RPBE predicts that a single Al adatom on Ru(10-10) (remark: the same calculation in r2SCAN+rVV10 missed its lab check on metal adatoms; the program warned about an electronic state; the slab's magnetism may be an artefact) has an adatom adsorption energy, E_ads = E(slab+atom) − E(slab) − E(atom) of -4.216 eV.